Simulation summary

According to DFT (r2SCAN), Co3Nb2Si Laves phase has a log moment slope with log volume of 30.7 and a hydrostatic bulk modulus of 211 GPa.

According to DFT (r2SCAN), Rh3Ni3V2 [Pmmm] has a log moment slope with log volume of 7.66 and a hydrostatic bulk modulus of 234 GPa.

According to DFT (r2SCAN), AgPd7 [Fm-3m] has a log moment slope with log volume of 2.53 and a hydrostatic bulk modulus of 169 GPa.

According to DFT (r2SCAN), Ba2Cu3O4Cl2 [I4/mmm] has a log moment slope with log volume of -0.28 and a hydrostatic bulk modulus of 38.6 GPa.